Task: estimate the a search for surface states (r²SCAN) result for orthorhombic ZnAl$_2$As$_2$Te (space group Pca2$_1$).
Answer: calculated extent of unoccupied surface states into the band gap 0.00 eV, calculated extension of filled surface states into the gap from the valence band edge 0.00 eV and calculated energy range of the band gap covered by surface states 0.00 eV

Q: What does a search for surface states (r²SCAN) give for chalcopyrite MgSiAs$_2$ (remark: may differ on a face or cut of like energy)?
A: The calculated extent of unoccupied surface states into the band gap is 0.44 eV, the calculated extension of filled surface states into the gap from the valence band edge is 0.00 eV and the calculated energy range of the band gap covered by surface states is 0.44 eV.

Task: estimate the a search for surface states (r²SCAN+rVV10) result for orthorhombic Mg$_6$ZnAlSbTe$_7$ (space group Pmn2$_1$) (remark: may differ on a face or cut of like energy).
Answer: calculated extent of unoccupied surface states into the band gap 0.01 eV, calculated extension of filled surface states into the gap from the valence band edge 0.00 eV and calculated energy range of the band gap covered by surface states 0.01 eV

Q: What does a search for surface states (r²SCAN) give for trigonal Ba$_2$(SO$_4$)$_2$·H$_2$O (space group P3$_1$) (remark: may differ on a face or cut of like energy)?
A: The calculated extent of unoccupied surface states into the band gap is 0.17 eV, the calculated extension of filled surface states into the gap from the valence band edge is 0.35 eV and the calculated energy range of the band gap covered by surface states is 0.52 eV.

Task: estimate the a search for surface states (r²SCAN+rVV10) result for tetragonal AgIn$_3$P$_2$Te$_2$ (space group P-4m2) (remark: a narrow gap among heavy atoms, without spin-orbit coupling).
Answer: calculated extent of unoccupied surface states into the band gap 0.00 eV, calculated extension of filled surface states into the gap from the valence band edge 0.00 eV and calculated energy range of the band gap covered by surface states 0.00 eV

Q: What does a search for surface states (r²SCAN) give for cubic Zn$_3$N$_2$ (space group Ia-3)?
A: The calculated extent of unoccupied surface states into the band gap is 0.00 eV, the calculated extension of filled surface states into the gap from the valence band edge is 0.00 eV and the calculated energy range of the band gap covered by surface states is 0.00 eV.

Task: estimate the a search for surface states (r²SCAN+rVV10) result for cubic Ga$_7$AlSb$_8$ (space group F-43m).
Answer: calculated extent of unoccupied surface states into the band gap 0.00 eV, calculated extension of filled surface states into the gap from the valence band edge 0.00 eV and calculated energy range of the band gap covered by surface states 0.00 eV

Q: What does a search for surface states (r²SCAN) give for monoclinic ScAl$_7$N$_8$ (space group Cm)?
A: The calculated extent of unoccupied surface states into the band gap is 1.57 eV, the calculated extension of filled surface states into the gap from the valence band edge is 0.77 eV and the calculated energy range of the band gap covered by surface states is 2.34 eV.